Calculated properties

| compound | space group | system | method | remark | result |
|---|---|---|---|---|---|
| IrNiSi₂ | Pmc2₁ | (010) surface, 11.9 Å film | PBE | - | near-Fermi-level density of states (DOS, window half-width ≈ 0.2 eV) 0.354 states/eV per atom |
| TiRe | - | (010) film, about 9 Å thick ({110} on the underlying cubic axes) | RPBE | - | near-Fermi-level density of states (DOS, window half-width ≈ 0.2 eV) 1.227 states/eV per atom |
| Ta₂VC₃ | Immm | (001) surface, 4.6 Å film | PBE | - | near-Fermi-level density of states (DOS, window half-width ≈ 0.2 eV) 0.701 states/eV per atom |
| LaNi₂Si₂ | - | slab cut parallel to the (100) plane, about 8 Å thick (on the ordered crystal's own axes) | RPBE | doubtful | near-Fermi-level density of states (DOS, window half-width ≈ 0.2 eV) 0.699 states/eV per atom |
| AgInBi | Imm2 | (100) surface, 8.0 Å film | r2SCAN | - | near-Fermi-level density of states (DOS, window half-width ≈ 0.2 eV) 0.342 states/eV per atom |
| Hf₃C₂N | I4/mmm | - | WC | - | near-Fermi-level density of states (DOS, window half-width ≈ 0.2 eV) 0.193 states/eV per atom |
| RuCoGeSi | - | slab cut parallel to the (100) plane, about 14 Å thick (on the ordered crystal's own axes), with Sn for the outermost Ge | PBEsol | - | near-Fermi-level density of states (DOS, window half-width ≈ 0.2 eV) 0.567 states/eV per atom; electron spin polarization in an energy window around EF -8.53 %; highest spin magnetic moment among all atomic sites 0.614 μB |
| Ru | - | slab cut parallel to the (0001) plane, about 11 Å thick | PBE | - | near-Fermi-level density of states (DOS, window half-width ≈ 0.2 eV) 1.194 states/eV per atom |
| CoRu | P4/mmm | (110) surface, 3.6 Å film | PBEsol | - | near-Fermi-level density of states (DOS, window half-width ≈ 0.2 eV) 1.866 states/eV per atom; electron spin polarization in an energy window around EF -22.56 % |
| Mn₂CoNi | P4/mmm | - | LDA | - | near-Fermi-level density of states (DOS, window half-width ≈ 0.2 eV) 1.117 states/eV per atom; average electron speed at the Fermi level 2.325 10⁵ m/s; electron spin polarization in an energy window around EF 31.72 %; highest spin magnetic moment among all atomic sites 3.026 μB |
| Ta₆C₂N | P312 | (112̄0) surface, 10.8 Å film | r2SCAN | - | near-Fermi-level density of states (DOS, window half-width ≈ 0.2 eV) 0.505 states/eV per atom |
| TaNbP2 | P-6m2 | (11-20) surface, 8.2 Å film | PBE | doubtful | near-Fermi-level density of states (DOS, window half-width ≈ 0.2 eV) 0.457 states/eV per atom |